Q: What does r2SCAN give for H_O-doped Zn$_{2}$SnO$_{4}$ (P$_{4122}$) at 6.25% site fraction, 3.1×10²¹ H/cm³ (periodic array of neutral dopants, site beside 3 Zn and 1 Sn, at the undoped r2SCAN lattice, site symmetry 1) (remark: not checked against measurements)?
A: The mean nearest-neighbour distance of hydrogen is 2.214 Å, the minimum nearest-neighbour distance of H is 1.740 Å, the max. H NN distance is 2.597 Å, the magnitude of the H off-centring from the lattice site is 0.39 Å, the mean bond distance between the atom to be replaced and its first neighbours in the perfect host crystal is 2.042 Å and the average linear lattice expansion if the cell were free to relax is 0.436 %.